Computed values

triclinic VHf<sub>4</sub>TaC<sub>6</sub> (space group P1, triclinic) by hybrid DFT (HSE06) -> average DOS within approximately ±0.4 eV of the Fermi level 0.239 states/eV per atom
Hf3Zr3TaN8 (space group R-3m), neutral Hf vacancy, 30-atom cell by hybrid DFT (HSE06) -> average DOS within approximately ±0.4 eV of the Fermi level 0.174 states/eV per atom
rhombohedral Fe<sub>5</sub>Co<sub>3</sub> (space group R-3m, rhombohedral), copper dopant on an iron site (next to 8 Fe), 1 of 20 replaced by DFT (r2SCAN) -> average DOS within approximately ±0.4 eV of the Fermi level 0.333 states/eV per atom, spin polarization P close to the Fermi level -16.16 %, total magnetic moment per cell 74.61 Bohr magnetons, maximum site-projected spin moment 3.023 Bohr magnetons
orthorhombic NbW<sub>3</sub>S<sub>6</sub>Se<sub>2</sub> (space group Imm2, orthorhombic) by rVV10 (remark: doubtful) -> average DOS within approximately ±0.4 eV of the Fermi level 0.303 states/eV per atom
tetragonal Zr<sub>5</sub>Ti<sub>3</sub>N<sub>8</sub> (space group P4/mmm, tetragonal), niobium dopant on a zirconium site (site 3 of 3), dopant: Nb, 20% by DFT (PBEsol) -> average DOS within approximately ±0.4 eV of the Fermi level 0.380 states/eV per atom
Sr2Cu4GeAs3 (space group C222), Ca substituting for Sr, 1 in 6 by hybrid DFT (HSE06) -> average DOS within approximately ±0.4 eV of the Fermi level 0.247 states/eV per atom
monoclinic Ta<sub>6</sub>WMo<sub>5</sub> (space group C2/m, monoclinic) by DFT (r2SCAN) -> average DOS within approximately ±0.4 eV of the Fermi level 0.756 states/eV per atom
tetragonal Hf<sub>3</sub>Fe<sub>2</sub>Ni (space group P4/mmm, tetragonal), cobalt dopant on a nickel site, 1 of 4 replaced by HISS -> average DOS within approximately ±0.4 eV of the Fermi level 0.404 states/eV per atom
orthorhombic Ga<sub>4</sub>NAs<sub>3</sub> (space group Amm2, orthorhombic) by hybrid DFT (HSE06) -> average DOS within approximately ±0.4 eV of the Fermi level 0.083 states/eV per atom
tetragonal MnCo<sub>2</sub>Si (space group P4/mmm, tetragonal) by r2SCAN+rVV10 -> average DOS within approximately ±0.4 eV of the Fermi level 0.310 states/eV per atom, maximum site-projected spin moment 3.148 Bohr magnetons [expt.: MnCo2Si (L21, Fm-3m): ordered moment 3.6 μB (for Mn)]
orthorhombic Zr<sub>2</sub>Ir<sub>3</sub>Ni<sub>3</sub> (space group Pmmm, orthorhombic), iron dopant on an iridium site (site 3 of 3), dopant: Fe, 16.7% by hybrid DFT (HSE06) -> average DOS within approximately ±0.4 eV of the Fermi level 0.197 states/eV per atom, spin polarization P close to the Fermi level -43.20 %, total magnetic moment per cell 5.98 Bohr magnetons, maximum site-projected spin moment 3.236 Bohr magnetons
hexagonal Hf<sub>4</sub>SeS (space group P-6m2, hexagonal), phosphorus dopant on a sulfur site, 1 of 4 replaced by HSE12s -> average DOS within approximately ±0.4 eV of the Fermi level 0.275 states/eV per atom
monoclinic LaMn<sub>4</sub>Al<sub>8</sub> (space group C2/m, monoclinic) by DFT (LDA) (remark: not the ground state) -> average DOS within approximately ±0.4 eV of the Fermi level 0.649 states/eV per atom, spin polarization P close to the Fermi level -37.21 %, maximum site-projected spin moment 2.710 Bohr magnetons
Ba2Mg3Al (space group R-3m), neutral Al vacancy, 24-atom cell by DFT (PBEsol) -> average DOS within approximately ±0.4 eV of the Fermi level 0.846 states/eV per atom
AlB2-type MgB2 (space group P6/mmm) by HSE12 -> average DOS within approximately ±0.4 eV of the Fermi level 0.177 states/eV per atom
orthorhombic Sc<sub>4</sub>TeSe<sub>3</sub> (space group Pmmm, orthorhombic), neutral missing scandium atom (site 3 of 3), cell size N<sub>atoms</sub> = 32 by DFT (r2SCAN) -> average DOS within approximately ±0.4 eV of the Fermi level 0.596 states/eV per atom
rhombohedral Ta<sub>7</sub>Ir<sub>6</sub> (space group R-3m, rhombohedral), tungsten dopant on a tantalum site (15-fold site), 1 of 28 replaced by mBEEF -> average DOS within approximately ±0.4 eV of the Fermi level 0.784 states/eV per atom
Bi2Te3-type indium(III) telluride, tantalum dopant on an indium site, dopant: Ta, 12.5% by r2SCAN+rVV10 -> average DOS within approximately ±0.4 eV of the Fermi level 0.253 states/eV per atom
Ba6O5F (space group C2/m), S substituting for O (site 3 of 3), 1 in 15 by HSEsol -> average DOS within approximately ±0.4 eV of the Fermi level 0.167 states/eV per atom
tetragonal VW<sub>2</sub>Si<sub>6</sub> (space group I4/mmm, tetragonal), tantalum dopant on a vanadium site, 1 of 4 replaced by DFT (r2SCAN) -> average DOS within approximately ±0.4 eV of the Fermi level 0.227 states/eV per atom
tetragonal Pd<sub>4</sub>Ag<sub>3</sub>Te (space group I4/mmm, tetragonal), neutral missing silver atom (14-fold site), cell size N<sub>atoms</sub> = 32 by DFT (PBEsol) -> average DOS within approximately ±0.4 eV of the Fermi level 0.453 states/eV per atom
hexagonal ScV<sub>2</sub>B<sub>6</sub> (space group P6/mmm, hexagonal) by hybrid DFT (HSE06) -> average DOS within approximately ±0.4 eV of the Fermi level 0.251 states/eV per atom
tetragonal SrPd<sub>2</sub>SnAs (space group P4/nmm, tetragonal) by DFT (r2SCAN) -> average DOS within approximately ±0.4 eV of the Fermi level 0.449 states/eV per atom
hexagonal molybdenum mononitride (space group P6<sub>3</sub>/mmc, hexagonal) by DFT (LDA) -> average DOS within approximately ±0.4 eV of the Fermi level 0.424 states/eV per atom
Hf2RhAl3 (space group R-3m), Au substituting for Rh, 1 in 4 by WC -> average DOS within approximately ±0.4 eV of the Fermi level 0.748 states/eV per atom
orthorhombic Sr<sub>2</sub>Pd<sub>4</sub>InAs<sub>3</sub> (space group C222, orthorhombic), platinum dopant on a palladium site (site 1 of 3), 1 of 12 replaced by r2SCAN+rVV10 -> average DOS within approximately ±0.4 eV of the Fermi level 0.509 states/eV per atom
tetragonal Cd<sub>3</sub>SnS<sub>4</sub> (space group P4/mmm, tetragonal), neutral missing cadmium atom (site 2 of 2), cell size N<sub>atoms</sub> = 32 by HISS -> average DOS within approximately ±0.4 eV of the Fermi level 0.131 states/eV per atom
orthorhombic Ca<sub>4</sub>Nb<sub>4</sub>SnGe<sub>3</sub> (space group Amm2, orthorhombic) by DFT (PBEsol) -> average DOS within approximately ±0.4 eV of the Fermi level 0.597 states/eV per atom, maximum phonon frequency at Γ (simulation cell) 251.7 cm-1, energy of mixing ΔE<sub>mix</sub> (reference states: CaNbGe and CaNbSn, both in space group I4/mmm) 10.94 meV atom⁻¹
infinite-layer CaCuO<sub>2</sub>, zirconium dopant on a calcium site, 1 of 8 replaced by SCAN+rVV10 -> average DOS within approximately ±0.4 eV of the Fermi level 0.158 states/eV per atom
triclinic SrPd<sub>2</sub>Bi<sub>2</sub> (space group P-1, triclinic), neutral palladium self-interstitial, cell size N<sub>atoms</sub> = 30 by r2SCAN+D3(BJ) -> average DOS within approximately ±0.4 eV of the Fermi level 0.431 states/eV per atom
monoclinic Sc<sub>4</sub>CN (space group P2/m, monoclinic), neutral missing carbon atom, cell size N<sub>atoms</sub> = 24 by HISS -> average DOS within approximately ±0.4 eV of the Fermi level 0.596 states/eV per atom
tetragonal YAgIn<sub>5</sub> (space group P4/mmm, tetragonal) by HSE12s -> average DOS within approximately ±0.4 eV of the Fermi level 0.369 states/eV per atom